First-principles data

crystal & case & method & remark & result \\
\hline
N2O adsorbed on bare wurtzite ZnO(10-10) & coverage 0.75 per nm², intact & r2SCAN+rVV10 & - & shortest bond length between an N atom of the adsorbate and an Zn atom of the surface 2.21 angstrom; largest change in nitrogen-oxygen bond length on adsorption -0.015 angstrom; largest change in N–N bond distance upon adsorption 0.002 angstrom \\
adsorbed N$_{2}$H$_{4}$ on bare amorphous InGaZnO$_{4}$ & adsorbed as the whole molecule, 0.86 per square nanometre & r2SCAN+rVV10 & one small patch, and a learned potential made the glass & shortest bond length between an N atom of the adsorbate and an Zn atom of the surface 2.09 angstrom; closest H···O hydrogen-bonding contact, adsorbate N-H as donor 1.81 angstrom; largest change in nitrogen-hydrogen bond length on adsorption 0.033 angstrom; largest change in N–N bond distance upon adsorption 0.014 angstrom \\